Computed values

formula & space group & case & theory & remark & result \\
\hline
Ca$_2$GaNbO$_6$ & No. 87 & - & HSE06 & - & ΔE$_f$ -2.76 eV atom⁻¹ \\
Cr$_2$AlGaS$_6$ & No. 8 & - & rVV10 & - & K$_0$ 47 GPa \\
double perovskite Ba2ScTaO6 & Fm-3m & - & HSE06 & - & frequency of the lowest Γ-point optical mode (negative values denote imaginary frequencies) 107.0 1/cm \\
ZrPd$_2$Mg & No. 225 & - & PET-OMat-S (machine-learned potential) & without LO-TO splitting & maximum zone-center phonon frequency (no LO-TO splitting) 251 1/cm \\
SrCaNCl & No. 186 & - & PBEsol & - & ΔE$_f$ -1.58 eV atom⁻¹ \\
MnZnSn$_2$O$_6$ & No. 146 & - & HSE06 & - & V/N 11.7 Å3/atom \\
CuAg & No. 187 & - & LDA & - & Debye temperature from elastic wave velocities 290.9 K \\
CsCdInBr$_2$Cl$_4$ & No. 5 & - & LDA+U & - & calculated smallest valence-to-conduction band gap at the same k-point 3.218 eV \\
Ga$_2$BN$_2$P & No. 44 & - & SCAN+rVV10 & - & V/N 11.5 Å3/atom \\
AgHg$_2$GaSe$_4$ & No. 121 & - & CAM-B3LYP & - & V/N 27.5 Å3/atom \\
MgZn$_7$O$_8$ & No. 156 & +1.5% biaxial strain in the (0001) plane & r²SCAN & - & out-of-plane strain normal to (0001) -1.606 % \\
ZnSb$_2$Se & No. 160 & - & PBEsol+D3 & - & ΔE$_f$ -0.14 eV atom⁻¹ \\
RhCu$_2$In & No. 65 & - & r2SCAN+D3(BJ)-ATM & - & density of states N(E) averaged over approximately E$_F$ ± 0.4 eV 0.270 states/eV per atom \\
TiNbCuAl3 & R3m & - & HSE06 & - & calculated band gap E$_g$ 0.00 eV \\
PbBi$_2$SnO$_6$ & No. 146 & - & r²SCAN & - & V/N 15.7 Å3/atom \\
HgPb2Sn2Te5 & Imm2 & - & PBEsol & - & density of states N(E) averaged over approximately E$_F$ ± 0.2 eV 0.271 states/eV per atom \\
NbW$_2$Mo$_3$ & No. 38 & - & r²SCAN & - & a-axis length 3.178 Å; lattice parameter b 4.507 Å; c-axis length 13.46 Å; density 12.89 g/cm^3; nearest-neighbor distance averaged over all atoms 2.729 Å \\
CdHg$_2$ZnS$_4$ & No. 38 & - & mBJ & - & calculated band gap E$_g$ 1.60 eV \\
Cd$_5$SnS$_4$Se$_2$ & No. 164 & - & r2SCAN+rVV10 & - & calculated band gap E$_g$ 0.00 eV \\
Ga2SeTe2 & Imm2 & +3% biaxial strain in the (001) plane & r²SCAN & - & V/N 31.2 Å3/atom \\
Nb$_2$AuC & No. 166 & - & r2SCAN-L & - & density of states N(E) averaged over approximately E$_F$ ± 0.2 eV 0.529 states/eV per atom; average Fermi velocity 4.525 10⁵ m/s \\
RbScO$_2$ & No. 194 & at 1.5 GPa & BEEF-vdW & without LO-TO splitting & maximum zone-center phonon frequency (no LO-TO splitting) 575 1/cm \\
Nb$_3$VGa$_2$C$_2$ & No. 156 & - & r²SCAN & - & V/N 13.8 Å3/atom \\
MgY$_2$SiO$_6$ & No. 87 & - & r²SCAN & - & conduction-band effective mass 0.65 m₀ \\